Simulation summary

Formula & Space group & System & Theory & Result \\
\hline
Sr3Al2As3P & C2 & +1.2% uniaxial strain along [100] & HSE & calculated lowest direct bandgap 1.844 eV; strain energy Es 0.908 meV atom⁻¹; σ (uniaxial, tension positive) 0.912 GPa \\
Bi5SbWO12 & P1 & - & DD-PBE0 & calculated lowest direct bandgap 3.568 eV \\
Ba2AlTaO6 & Fm-3m & - & DD-PBE0 & calculated lowest direct bandgap 5.508 eV \\
GeO4Ti & Cmmm & +1.5% axial strain in the [001] direction & HSE & calculated lowest direct bandgap 2.831 eV \\